DFT results

Sc3SiC (Pm-3m) was studied in DFT-LDA, where its density of states N(E) averaged over approximately E_F ± 0.4 eV equals 0.411 states/eV per atom, its isotropic shear modulus μ (Hill approximation) equals 95.32 GPa, its VRH Young's modulus equals 226.7 GPa, its C11 equals 286.9 GPa, its C12 equals 38.68 GPa and its C44 equals 79.83 GPa.

Within SOGGA, a neutral Cd vacancy (next to 2 S and 2 Te) in Cd2Hg2STe3 (Pmm2) (32-atom cell) is found to have a theoretical energy gap between occupied and unoccupied states of 0.000 eV.

Within HSE, the (110) surface of WMo2Cr (P4/mmm) (4.3 Å film) is found to have a theoretical E_gap of 0.00 eV.

In4AlGaAs2Sb4 (C222) was studied in GGA-PBEsol, where its atomic volume equals 24.0 Å^3/atom.

The (010) face of Cu2HgSiS3Se (Cm) (11.6 Å film) was studied in MS0, where its E_vac − E_VBM equals 5.61 eV.

Within GGA-PBEsol, the (100) face of Fe7Si (I4/mmm) (5.9 Å film) is found to have an average distance from each atom to its closest neighbor of 2.386 Å, a separation of the film's two opposite outermost atomic planes of 3.999 Å and a smallest interatomic separation of 2.364 Å.

A neutral Zr vacancy (next to 2 Ge and 4 Si) in Zr3GeSi (C2/m) (30-atom cell, from the pure elements) was studied in r2SCAN+SOC (remark: doubtful: it includes the strain energy of another functional's geometry), where its ΔE_f equals 4.06 eV.

FePt2 (P6_3/mmc) was studied in DFT-LDA, where its density of states N(E) averaged over approximately E_F ± 0.2 eV equals 0.840 states/eV per atom, its spin polarization near the Fermi level equals -59.69 % and its highest spin magnetic moment among all atomic sites equals 3.056 Bohr magnetons.

ScMnPb (P-62m) was studied in GGA-PBEsol, where its density of states N(E) averaged over approximately E_F ± 0.4 eV equals 0.926 states/eV per atom, its spin polarization near the Fermi level equals -38.90 % and its highest spin magnetic moment among all atomic sites equals 2.644 Bohr magnetons.

Within r²SCAN, a substitutional Si impurity at the Ge site in Y6ZnGeN8 (P-42m) (1 in 4) is found to have a ΔE_sub of -1.96 eV.

Within MS-B86bl, the (100) surface of TiIrAl2 (I-4m2) (7.8 Å film) (remark: doubtful: it includes the strain energy of another functional's geometry) is found to have a surface energy σ of 1.87 J/m2.

CoNi5Ga2 (I4/mmm) was studied in PBEsol+DMFT, where its maximum dynamically screened moment of a d shell in the paramagnetic state equals 0.922 Bohr magnetons, its largest unscreened (instantaneous) d-shell local moment equals 1.579 Bohr magnetons and its mass enhancement m*/m equals 2.118.

Within HSE, Sr2VInAl2S8 (P-42m) is found to have an isotropic shear modulus μ (Hill approximation) of 18.75 GPa, a VRH Young's modulus of 47.76 GPa, a highest spin magnetic moment among all atomic sites of 1.839 Bohr magnetons, a mixing enthalpy with respect to P4/nbm SrVAlS4 and P4/nbm SrInAlS4 of 3.424 meV atom⁻¹, a polycrystalline Poisson's ratio ν (Hill average) of 0.274 and a speed of sound (longitudinal, polycrystalline) of 4.407 km s⁻¹.

The (11-20) face of anti-CdCl2-type cesium oxide (8.3 Å film) was studied in SevenNet-l3i5 (machine-learned potential), where its surface energy σ equals 0.20 J/m2.

Sc2HfIn (P4/mmm) was studied in r²SCAN, where its a equals 3.292 Å, its cell parameter along the c axis equals 8.410 Å, its density equals 6.983 g/cm3, its average distance from each atom to its closest neighbor equals 3.121 Å and its smallest interatomic separation equals 3.106 Å.

A neutral B vacancy in AlBNP (R3m) (64-atom cell) was studied in TASK (remark: doubtful: the moment doesn't fit the electron count, so bands are partly filled on this k-mesh), where its theoretical largest energy gap near the Fermi level equals 0.455 eV and its theoretical energy gap between occupied and unoccupied states equals 0.000 eV.